When trigonal La3Rh9B2As (P-3m1, No. 164) is calculated with DFT-r2SCAN, the formation enthalpy is -0.7 eV/atom.
When hexagonal Ti4SnC2As (P-6m2, No. 187) is calculated with DFT-r2SCAN, the ⟨ε_2^inter⟩ (800–2500 nm) is 34.
We ran DFT-r2SCAN on tetragonal MoRu4Al3 (P4/mmm, No. 123) and found that its density of states at the Fermi energy is 0.32 per eV per atom.
We ran DFT-r2SCAN on HfTi3Ga4 (Pmma) and found that its ⟨V_Bader⟩(Hf) is 16.3 Å3, its ⟨V_Bader⟩(Ti) is 12.1 Å3 and its ⟨V_Bader⟩(Ga) is 19.3 Å3.
When orthorhombic V5Ru6Ir (Immm, No. 71) is calculated with DFT-r2SCAN, the V–Ru nearest-neighbor distance is 2.47 Å and the V–Ir nearest-neighbor distance is 2.65 Å.
When Li4O(CO3) (Cm) is calculated with DFT-r2SCAN, the conduction-band density-of-states effective mass is 1.1 mₑ, the conduction band effective density of states N_c at 300 K is 2.8e+19 cm^-3, the gap to the next-higher conduction band is 0.52 eV, the hole effective mass is 2.9 mₑ, the hole density-of-states effective mass is 14 mₑ and the VB effective density of states at 300 K is 1.3e+21 cm^-3.
We ran DFT-r2SCAN on hexagonal FePt2 (P-62m, No. 189) and found that its wavelength of the reflectance dip is 500 nm and its R_min at the reflectivity dip is 53 %.
When rhombohedral Ba2Cu2FeO6 (R-3m, No. 166) is calculated with r2SCAN+U, the saturation magnetic polarisation J_s is 0.15 T and the spin polarization of the density of states at the Fermi level is 100 %.
We ran DFT-r2SCAN on rhombohedral NdAu3Al7 (R-3c, No. 167) and found that its unscreened plasma frequency is 3.58 eV, its root mean square (RMS) electron velocity on the Fermi surface is 7.07 ×10⁵ m/s, its ρ·λ is 28.1 ×10⁻¹⁶ Ω m², its minimum plasma frequency is 2.23 eV, its maximum Drude plasma frequency is 4.09 eV and its resistivity–mean free path product along the best axis is 22.1 ×10⁻¹⁶ Ω m².
When CsRb2GaO3 (C2/m) is calculated with DFT-r2SCAN, the convex hull distance ΔE_hull is 0.0 meV/atom, the cohesive energy per atom is 3.65 eV/atom and the crystallographic density D_x is 4.73 g/cm³.
We ran r2SCAN+rVV10 on rhombohedral Ac2RhCl (R-3m, No. 166) and found that its imaginary dielectric function ε_2 (interband only) at 3 eV is 9.6 and its imaginary dielectric function ε_2 (interband only) at 5 eV is 4.9.
When PuHSe (P-6m2) is calculated with DFT-r2SCAN, the volume-specific absorption cross-section σ_abs/V of a small sphere in H₂O (400–700 nm) is 3.2 μm²/μm³ and the volume-specific absorption cross-section σ_abs/V of a small sphere in H₂O (700–1350 nm) is 4.9 μm²/μm³.